## NiCo2TiSi2(010) surface [P21/m], 5.4 Å thin film
r²SCAN results
DOS within ~0.2 eV of EF: 0.830 states/eV per atom

## MgSc4PdCu2 [R-3m], (11-20) surface, 4.7 Å film
r2SCAN+D3(BJ) results
DOS within ~0.2 eV of EF: 0.937 states/eV per atom